Calculated properties

With DFT (PBEsol), we obtain for a neutral O vacancy defect in Ca3CoMnO6 (#167) (vs. pure elements, 44 atoms/cell) a formation energy of 3.45 eV.
With rVV10, we obtain for a neutral Co vacancy defect in NbCoAl5 (#123) (vs. pure elements, 28 atoms/cell) a formation energy of 1.96 eV.